Q: What does LAK on r²SCAN geometries give for an O atom (bonded to 2 In and 2 Zn; 2.57 Å from the defect) at an O vacancy holding one H (charge +1; as H on metal; the missing O was bonded to 1 In and 2 Zn; nearest metals Zn at 1.9 Å, In at 2.0 Å, Zn at 2.0 Å, In at 3.2 Å and Zn at 3.3 Å) in a-InZnO (In:Zn = 1:2) (remark: such values missed their lab check; a learned potential made the glass)?
A: The ¹⁷O quadrupole coupling C_Q (eQV_zz/h) is 2.05 MHz.

Task: estimate the r²SCAN on HSE06 geometries result for a Mn_i center in diamond cubic Si (charge 0, spin 3/2, about C3v symmetry, nucleus: Si with 4 Si at 2.35 to 2.36 Å, 4.5 Å from the atom with the most spin, mean of 6 alike).
Answer: atomic spin population (Voronoi partitioning) -0.002 electrons